Computed values

1. Ni8GeSi7 (P-1, No. 2): r2SCAN (remark: without LO-TO splitting) highest Γ-point phonon frequency 410 cm-1
2. ScCrN2 (R-3m, No. 166): r2SCAN (remark: without LO-TO splitting) highest Γ-point phonon frequency 664 cm-1
3. KSn2Cl5 (I4/mcm, No. 140): r2SCAN+rVV10 (remark: without LO-TO splitting) highest Γ-point phonon frequency 254 cm-1
4. CuZn2AlTe4 (I-42m, No. 121): r2SCAN+rVV10 (remark: without LO-TO splitting) highest Γ-point phonon frequency 308 cm-1
5. Cs2NaCrF6 (R-3m): r2SCAN+U (remark: without LO-TO splitting) highest Γ-point phonon frequency 563 cm-1
6. Ag2MnAsS4 (I-4): r2SCAN (remark: has imaginary modes; without LO-TO splitting) highest Γ-point phonon frequency 297 cm-1
7. Sr5(BO3)3Br (C2221, No. 20): r2SCAN (remark: without LO-TO splitting) highest Γ-point phonon frequency 1304 cm-1
8. scandium oxide fluoride (P21/c, No. 14): r2SCAN (remark: without LO-TO splitting) highest Γ-point phonon frequency 759 cm-1